According to r2SCAN, Ti3RhIr2 [P4/mmm] has an intensity reflection coefficient at 450 nm of 53 %, an intensity reflection coefficient at 550 nm of 53 %, an intensity reflection coefficient at 633 nm of 53 % and an intensity reflection coefficient at 650 nm of 53 %.

According to r2SCAN, As4Cu2GeSi [I-4, no. 82] has an intensity reflection coefficient at 450 nm of 31 %, an intensity reflection coefficient at 550 nm of 25 %, an intensity reflection coefficient at 633 nm of 24 % and an intensity reflection coefficient at 650 nm of 24 %.

According to r2SCAN, Ir2MgSc [P4/mmm, no. 123] has an intensity reflection coefficient at 450 nm of 46 %, an intensity reflection coefficient at 550 nm of 55 %, an intensity reflection coefficient at 633 nm of 60 % and an intensity reflection coefficient at 650 nm of 61 %.

At the r2SCAN level, BiRh2Sn [P-6m2, no. 187] shows an intensity reflection coefficient at 450 nm of 43 %, an intensity reflection coefficient at 550 nm of 54 %, an intensity reflection coefficient at 633 nm of 57 % and an intensity reflection coefficient at 650 nm of 57 %.

At the r2SCAN level, Nb3V8W [P3m1, no. 156] shows an intensity reflection coefficient at 450 nm of 61 %, an intensity reflection coefficient at 550 nm of 63 %, an intensity reflection coefficient at 633 nm of 63 % and an intensity reflection coefficient at 650 nm of 63 %.

According to r2SCAN, AlGe3Pd4Y2 [P-4m2, no. 115] has an intensity reflection coefficient at 450 nm of 40 %, an intensity reflection coefficient at 550 nm of 50 %, an intensity reflection coefficient at 633 nm of 56 % and an intensity reflection coefficient at 650 nm of 56 %.

At the r2SCAN level, CLa2Si2W2 [C2/m, no. 12] shows an intensity reflection coefficient at 450 nm of 47 %, an intensity reflection coefficient at 550 nm of 46 %, an intensity reflection coefficient at 633 nm of 47 % and an intensity reflection coefficient at 650 nm of 47 %.

At the r2SCAN level, Au5Sn [Cmmm, no. 65] shows an intensity reflection coefficient at 450 nm of 60 %, an intensity reflection coefficient at 550 nm of 74 %, an intensity reflection coefficient at 633 nm of 76 % and an intensity reflection coefficient at 650 nm of 76 %.

At the r2SCAN level, K2Na3Pb [R-3m, no. 166] shows an intensity reflection coefficient at 450 nm of 58 %, an intensity reflection coefficient at 550 nm of 64 %, an intensity reflection coefficient at 633 nm of 63 % and an intensity reflection coefficient at 650 nm of 63 %.

According to r2SCAN, Hf4ZnZr [P4/mmm, no. 123] has an intensity reflection coefficient at 450 nm of 50 %, an intensity reflection coefficient at 550 nm of 52 %, an intensity reflection coefficient at 633 nm of 53 % and an intensity reflection coefficient at 650 nm of 54 %.

At the r2SCAN level, LaPd3Se4 [Pm-3n, no. 223] shows an intensity reflection coefficient at 450 nm of 38 %, an intensity reflection coefficient at 550 nm of 42 %, an intensity reflection coefficient at 633 nm of 41 % and an intensity reflection coefficient at 650 nm of 42 %.

At the r2SCAN+rVV10 level, Bi2In6Ir [Amm2, no. 38] shows an intensity reflection coefficient at 450 nm of 66 %, an intensity reflection coefficient at 550 nm of 68 %, an intensity reflection coefficient at 633 nm of 69 % and an intensity reflection coefficient at 650 nm of 69 %.